1. rhombohedral LaNiAl$_4$Ge$_2$ (R$\bar{3}$m), ε$_{biax}$ = -1% in the (0001) plane: HISS+SOC density of states within about 0.2 eV of the Fermi level 0.154 states/eV per atom, energy relative to the unstrained cell 2.775 meV/atom, mean in-plane stress, positive in tension -2.301 GPa